Simulation summary

As2TeSe2 (C2/m) was studied in rev-vdW-DF2, where its magnetic moment equals 0.00 μ_B/atom.
Tb3Ni6Ga2 (Im-3m) was studied in r²SCAN (remark: 4f moments left out), where its magnetic moment equals 0.00 μ_B/atom.
Within HSE, Ag1 Al1 Hg2 Se4 (I-42m, #121) is found to have a magnetic moment of 0.00 μ_B/atom.
Cu1 F1 Na1 O4 S1 (C2/c, #15) was studied in r²SCAN+U+rVV10, where its magnetic moment equals 0.00 μ_B/atom.